Computed values

rhombohedral HfPdO3 (#148), ε_[0001] = +2%, uniaxial
functional: GGA-PBE
average volume per atom: 13.0 Å³ per atom

tetragonal ordered Cd0.5Zn0.5Te (#115)
functional: PET-MAD-S 1.6 (machine-learned potential)
average volume per atom: 31.7 Å³ per atom